[r²SCAN shifted to the HSE06 gap] sodium lead fluoride (NaPbF3) (R3c): static index of refraction (electronic only) = 1.66, electronic dielectric constant = 2.77, 589 nm refractive index = 1.69, optical anisotropy Δn in the long-wavelength limit = 0.005, Δn at 589 nm = 0.005, V_d = 35